{"compound": "YInAlN3", "space_group": "P3m1, trigonal", "method": "PBEsol+SOC", "electron band mass [m0]": 0.43}
{"compound": "cubic HfO2", "method": "LDA", "electron band mass [m0]": 0.79}